- Pd6CuAs [I4/mmm, no. 139]: DFT (r2SCAN) CIE L* 81, CIE a* 0.00, CIE b* 4, CIE 1976 a,b chroma 4
- Sr2Ag3In4Sn [P-4m2, no. 115]: DFT (r2SCAN) CIE L* 80, CIE a* -1, CIE b* 0.00, CIE 1976 a,b chroma 1
- Ti6Fe5 [Immm, no. 71]: DFT (r2SCAN) CIE L* 80, CIE a* 1, CIE b* -1, CIE 1976 a,b chroma 1
- Hf2Ti2C3 [C2/m, no. 12]: DFT (r2SCAN) CIE L* 71, CIE a* 0.00, CIE b* 0.00, CIE 1976 a,b chroma 0.00
- BaLaPd4Sn2 [P-6m2, no. 187]: DFT (r2SCAN) CIE L* 69, CIE a* -3, CIE b* 1, CIE 1976 a,b chroma 3
- La2Cu15Al2 [R-3m, no. 166]: DFT (r2SCAN) CIE L* 83, CIE a* 2, CIE b* 6, CIE 1976 a,b chroma 6
- Ni4AuN [C2/c, no. 15]: DFT (r2SCAN) CIE L* 78, CIE a* 0.00, CIE b* 5, CIE 1976 a,b chroma 5
- Zr2Au3Zn3 [R3m, no. 160]: DFT (r2SCAN) CIE L* 75, CIE a* 1, CIE b* 1, CIE 1976 a,b chroma 1
- Sc2MgRh [Fm-3m, no. 225]: DFT (r2SCAN) CIE L* 68, CIE a* 1, CIE b* -5, CIE 1976 a,b chroma 5
- TiPd [P4/mmm, no. 123]: DFT (r2SCAN) CIE L* 77, CIE a* 2, CIE b* 7, CIE 1976 a,b chroma 7
- MoGa5 [R-3c, no. 167]: DFT (r2SCAN) CIE L* 78, CIE a* 0.00, CIE b* -2, CIE 1976 a,b chroma 2
- TiNiIr2 [P4/mmm, no. 123]: DFT (r2SCAN) CIE L* 84, CIE a* -2, CIE b* -3, CIE 1976 a,b chroma 4
- Sc3Pt2Au3 [P-62m, no. 189]: DFT (r2SCAN) CIE L* 77, CIE a* -3, CIE b* 6, CIE 1976 a,b chroma 7
- Ca3YSc3Te8 [R-3m, no. 166]: r2SCAN+rVV10 CIE L* 62, CIE a* -9, CIE b* 5, CIE 1976 a,b chroma 10
- CuAu4Zn2Al [R-3m, no. 166]: DFT (r2SCAN) CIE L* 85, CIE a* 1, CIE b* 2, CIE 1976 a,b chroma 2
- Cu2ScSe3 [C2/m, no. 12]: DFT (r2SCAN) CIE L* 59, CIE a* -1, CIE b* -8, CIE 1976 a,b chroma 8
- GaAl [P-1, no. 2]: DFT (r2SCAN) CIE L* 97, CIE a* 0.00, CIE b* 0.00, CIE 1976 a,b chroma 0.00
- YbCu2Ge2 [I4/mmm, no. 139]: DFT (r2SCAN) CIE L* 72, CIE a* -1, CIE b* 4, CIE 1976 a,b chroma 4
- EuAg [Pnma, no. 62]: DFT (r2SCAN) CIE L* 81, CIE a* 2, CIE b* 5, CIE 1976 a,b chroma 6
- Ag2Au5Zn5 [C2/m, no. 12]: DFT (r2SCAN) CIE L* 89, CIE a* 1, CIE b* 4, CIE 1976 a,b chroma 4
- Zr2Au2Ga3 [Cmcm, no. 63]: DFT (r2SCAN) CIE L* 81, CIE a* -1, CIE b* 1, CIE 1976 a,b chroma 1
- YPtIn5 [P4/mmm, no. 123]: DFT (r2SCAN) CIE L* 83, CIE a* -3, CIE b* 3, CIE 1976 a,b chroma 4
- IrPt3Sn4 [P2/m]: DFT (r2SCAN) CIE L* 78, CIE a* 2, CIE b* 2, CIE 1976 a,b chroma 3
- AgMg5S6 [C2/m, no. 12]: DFT (r2SCAN) CIE L* 40, CIE a* 6, CIE b* -3, CIE 1976 a,b chroma 6